Computed values

Within r2SCAN+rVV10, C8H16Cl2N2OPtS in #2 is found to have an effective mass of electrons of 13.00 m_e. Cs2ZnMnF6 in Fm-3m was studied in r2SCAN+U, where its effective mass of electrons equals 0.47 m_e.